formula, case, method, remark, result
reaction of Ga(C2H5)3 with HBr to form Ga(C2H5)2Br and C2H6 in the gas phase, -, transition-state theory with Eckart tunneling on r2SCAN-D4//ωB97X-D3(BJ), the same calculation in ωB97M-V missed its lab check on rates, log₁₀ of the rate coefficient in cm³ molecule⁻¹ s⁻¹ at 100 °C in the high-pressure limit -11.9; log₁₀ of the rate coefficient in cm³ molecule⁻¹ s⁻¹ at 200 °C in the high-pressure limit -12.2; log₁₀ of the rate coefficient in cm³ molecule⁻¹ s⁻¹ at 300 °C in the high-pressure limit -12.4; log₁₀ of the rate coefficient in cm³ molecule⁻¹ s⁻¹ at 400 °C in the high-pressure limit -12.5
gas-phase abstraction pathway from Nb(CH3O)5 + O to Nb(CH3O)4(HCHO) + OH, -, transition-state theory with Eckart tunneling on r2SCAN-D4//ωB97X-D3(BJ), "not checked against measurements; overstated, as the saddle lies below the reactants", log₁₀ of the rate coefficient in cm³ molecule⁻¹ s⁻¹ at 100 °C in the high-pressure limit -9.2; log₁₀ of the rate coefficient in cm³ molecule⁻¹ s⁻¹ at 200 °C in the high-pressure limit -9.2; log₁₀ of the rate coefficient in cm³ molecule⁻¹ s⁻¹ at 300 °C in the high-pressure limit -9.2; log₁₀ of the rate coefficient in cm³ molecule⁻¹ s⁻¹ at 400 °C in the high-pressure limit -9.1
gas-phase addition reaction of WO2Cl2 with HF giving WO(OH)Cl2F, -, transition-state theory with Eckart tunneling on CCSD(T)//ωB97X-D3(BJ), "not checked against measurements; part of the path wasn't followed, so the barrier may be higher; may be far slower at low pressure; its basis overbinds saddles with such heavy atoms, so the barrier is probably too low", log₁₀ of the rate coefficient in cm³ molecule⁻¹ s⁻¹ at 100 °C in the high-pressure limit -18.9; log₁₀ of the rate coefficient in cm³ molecule⁻¹ s⁻¹ at 200 °C in the high-pressure limit -17.7; log₁₀ of the rate coefficient in cm³ molecule⁻¹ s⁻¹ at 300 °C in the high-pressure limit -16.9; log₁₀ of the rate coefficient in cm³ molecule⁻¹ s⁻¹ at 400 °C in the high-pressure limit -16.4
reaction of SiHF3 with H2 to form SiH2F2 and HF in the gas phase, -, transition-state theory with Eckart tunneling on PW6B95-D3(BJ)//ωB97X-D3(BJ), the same calculation in ωB97M-V missed its lab check on rates, log₁₀ of the rate coefficient in cm³ molecule⁻¹ s⁻¹ at 100 °C in the high-pressure limit -46.9; log₁₀ of the rate coefficient in cm³ molecule⁻¹ s⁻¹ at 200 °C in the high-pressure limit -39.4; log₁₀ of the rate coefficient in cm³ molecule⁻¹ s⁻¹ at 300 °C in the high-pressure limit -34.5; log₁₀ of the rate coefficient in cm³ molecule⁻¹ s⁻¹ at 400 °C in the high-pressure limit -31.1
gas-phase oxidative addition Ru(PhEt) + H2S → RuH(PhEt)(SH), PhEt: ethylbenzene, transition-state theory with Eckart tunneling on PW6B95-D3(BJ)//ωB97X-D3(BJ) (ωB97X-V for some structures), "the same calculation in ωB97M-V missed its lab check on rates; in ωB97M-V at 300 °C it's limited by collisions, so only an upper bound; needs a change of spin, so may be far slower; overstated, as the saddle lies below the reactants; may be far slower at low pressure", log10 of the HPL rate coefficient (cm³ molecule⁻¹ s⁻¹) on the triplet PES at 100 °C -9.4; log10 of the HPL rate coefficient (cm³ molecule⁻¹ s⁻¹) on the triplet PES at 200 °C -9.3; log10 of the HPL rate coefficient (cm³ molecule⁻¹ s⁻¹) on the triplet PES at 300 °C -9.3; log10 of the HPL rate coefficient (cm³ molecule⁻¹ s⁻¹) on the triplet PES at 400 °C -9.3
the gas-phase oxidative addition CoH(PF3)3 + H2 → CoH3(PF3)3, -, transition-state theory with Eckart tunneling on ωB97M-V//ωB97X-D3(BJ), "this method missed its lab check on rates; in ωB97M-V at 300 °C it's limited by collisions, so only an upper bound; overstated, as the saddle lies below the reactants; may be far slower at low pressure", log₁₀ of the rate coefficient in cm³ molecule⁻¹ s⁻¹ at 100 °C in the high-pressure limit -8.8; log₁₀ of the rate coefficient in cm³ molecule⁻¹ s⁻¹ at 200 °C in the high-pressure limit -8.8; log₁₀ of the rate coefficient in cm³ molecule⁻¹ s⁻¹ at 300 °C in the high-pressure limit -8.7; log₁₀ of the rate coefficient in cm³ molecule⁻¹ s⁻¹ at 400 °C in the high-pressure limit -8.7
gas-phase ligand exchange Pt(CH3)2(cod) + GeH4 → PtH(CH3)(cod) + GeH3CH3, "cod: 1,5-cyclooctadiene", transition-state theory with Eckart tunneling on r2SCAN-D4//ωB97X-D3(BJ), not checked against measurements, log₁₀ of the rate coefficient in cm³ molecule⁻¹ s⁻¹ at 100 °C in the high-pressure limit -31.4; log₁₀ of the rate coefficient in cm³ molecule⁻¹ s⁻¹ at 200 °C in the high-pressure limit -27.8; log₁₀ of the rate coefficient in cm³ molecule⁻¹ s⁻¹ at 300 °C in the high-pressure limit -25.4; log₁₀ of the rate coefficient in cm³ molecule⁻¹ s⁻¹ at 400 °C in the high-pressure limit -23.7
reaction of RuO(OH)F3 with H2O to form RuO(OH)2F2 and HF in the gas phase, -, transition-state theory with Eckart tunneling on PW6B95-D3(BJ)//ωB97X-D3(BJ), the same calculation in ωB97M-V missed its lab check on rates, log₁₀ of the rate coefficient in cm³ molecule⁻¹ s⁻¹ at 100 °C in the high-pressure limit -16.3; log₁₀ of the rate coefficient in cm³ molecule⁻¹ s⁻¹ at 200 °C in the high-pressure limit -15.9; log₁₀ of the rate coefficient in cm³ molecule⁻¹ s⁻¹ at 300 °C in the high-pressure limit -15.6; log₁₀ of the rate coefficient in cm³ molecule⁻¹ s⁻¹ at 400 °C in the high-pressure limit -15.3
reaction of MoOCl3 with N2H4 to form MoO(NH2NH)Cl2 and HCl in the gas phase, -, transition-state theory with Eckart tunneling on PBE0-D3(BJ)//ωB97X-D3(BJ), "the same calculation in ωB97M-V missed its lab check on rates; overstated, as the saddle lies below the reactants", log₁₀ of the rate coefficient in cm³ molecule⁻¹ s⁻¹ at 100 °C in the high-pressure limit -10.7; log₁₀ of the rate coefficient in cm³ molecule⁻¹ s⁻¹ at 200 °C in the high-pressure limit -11.7; log₁₀ of the rate coefficient in cm³ molecule⁻¹ s⁻¹ at 300 °C in the high-pressure limit -12.3; log₁₀ of the rate coefficient in cm³ molecule⁻¹ s⁻¹ at 400 °C in the high-pressure limit -12.7
protonolysis channel of the gas-phase Sn(CH3)4 + CH3C(O)OH reaction leading to Sn(CH3C(O)O)(CH3)3 + CH4, -, transition-state theory with Eckart tunneling on r2SCAN-D4//ωB97X-D3(BJ), the same calculation in ωB97M-V missed its lab check on rates, log₁₀ of the rate coefficient in cm³ molecule⁻¹ s⁻¹ at 100 °C in the high-pressure limit -25.6; log₁₀ of the rate coefficient in cm³ molecule⁻¹ s⁻¹ at 200 °C in the high-pressure limit -23.3; log₁₀ of the rate coefficient in cm³ molecule⁻¹ s⁻¹ at 300 °C in the high-pressure limit -21.7; log₁₀ of the rate coefficient in cm³ molecule⁻¹ s⁻¹ at 400 °C in the high-pressure limit -20.6
gas-phase ligand-exchange reaction GeH4 + TiCl4 → GeH3Cl + TiHCl3, -, transition-state theory with Eckart tunneling on ωB97M-V//ωB97X-D3(BJ), not checked against measurements, log₁₀ of the rate coefficient in cm³ molecule⁻¹ s⁻¹ at 100 °C in the high-pressure limit -33.0; log₁₀ of the rate coefficient in cm³ molecule⁻¹ s⁻¹ at 200 °C in the high-pressure limit -28.7; log₁₀ of the rate coefficient in cm³ molecule⁻¹ s⁻¹ at 300 °C in the high-pressure limit -25.9; log₁₀ of the rate coefficient in cm³ molecule⁻¹ s⁻¹ at 400 °C in the high-pressure limit -23.9
gas-phase protolysis MoHCp(CO)3 + HCOOH → Mo(HCOO)Cp(CO)3 + H2, -, transition-state theory with Eckart tunneling on ωB97M-V//ωB97X-D3(BJ), this method missed its lab check on rates, log₁₀ of the rate coefficient in cm³ molecule⁻¹ s⁻¹ at 100 °C in the high-pressure limit -37.9; log₁₀ of the rate coefficient in cm³ molecule⁻¹ s⁻¹ at 200 °C in the high-pressure limit -32.9; log₁₀ of the rate coefficient in cm³ molecule⁻¹ s⁻¹ at 300 °C in the high-pressure limit -29.6; log₁₀ of the rate coefficient in cm³ molecule⁻¹ s⁻¹ at 400 °C in the high-pressure limit -27.3